First-principles data

Calculations on Al₃VO₆ (Cm) with DFT (r2SCAN) yield a largest spin moment on one atom of 1.862 μB.

With DFT (r2SCAN), we obtain for a slab cut parallel to the (100) plane of Ba₂SrS₃ (about 11 Å thick ({110} on the underlying cubic axes)) an ionization energy of 3.9 eV.

With hybrid DFT (HSE06), we obtain for HfZr₂Ga₂ (P4/mbm) a density of states within about 0.4 eV of the Fermi level of 0.825 states/eV per atom.

Calculations on the (100) surface of AlHfNbO6 (P42nm) (4.7 Å film) with HISS+SOC yield an electron affinity of 3.7 eV.

Calculations on Ag substituting for W in δ-WN (P-6m2) (1 in 18) with r2SCAN-L (remark: doubtful: it includes the strain energy of another functional's geometry) yield a substitution energy of 0.2 eV.

Calculations on a (010)-oriented surface of Sr₂ZrO₄ (Pbam) (5.1 Å film) with rigid-ion Morse (force field) yield a surface energy of 1.3 J/m2.

With DFT (PBEsol), we obtain for a (100)-oriented surface of TaNiP (Pnma) (6.0 Å film) a work function of 5.0 eV.

With CAM-B3LYP, we obtain for Se substituting for S in YAsS (Pnma) (1 in 16) (remark: doubtful: the cells may be in different spin or electronic states, so their differences needn't come from the stated change) a theoretical widest gap near the Fermi level of 1.996 eV and a theoretical gap between filled and empty levels of 1.996 eV.

Calculations on TaNbMo₂Co₁₀Al₂ (Imm2) with DFT (r2SCAN) yield a mean distance from Nb to its 12 nearest neighbours of 2.587 Å.

With DFT-LDA, we obtain for a (001)-oriented surface of Cs₂Hg₃Ge₂S₈ (P-1) (8.5 Å film) an ionization energy of 5.8 eV.

Calculations on Cs₂Ga₂As₂O (C2/m) with DFT (r2SCAN) yield a lattice constant a of 12.36 Å, a lattice constant b of 4.118 Å, a lattice constant c of 8.552 Å, a density of 5.052 g/cm³, a mean distance to the nearest neighbour of 2.454 Å and a β of the conventional cell of 120.4 °.

Calculations on a (001)-oriented surface of Hf₂CoNi₆ (C2/m) (5.9 Å film) with DFT (r2SCAN) yield a surface energy of 2.4 J/m2.